First-principles data

Formula & System & Method & Remark & ¹⁷O quadrupolar coupling constant C_Q [MHz] & Quadrupole asymmetry parameter η \\
\hline
amorphous InGaZnO4 (cooled at 3 K/ps) & O atom (neighbours Ga at 1.92 Å (which has 5 O), Zn at 1.97 Å (3 O), In at 2.30 Å (5 O), In at 2.37 Å (6 O); 3.67 Å from the defect) at an O vacancy (charge +2; the missing O was bonded to 1 In, 1 Ga and 1 Zn; nearest metals Zn at 2.3 Å, Zn at 2.8 Å, Ga at 3.0 Å, Ga at 3.0 Å and In at 3.2 Å) & LAK on r2SCAN geometries & such values missed their lab check; a learned potential made the glass & 2.20 & 0.54 \\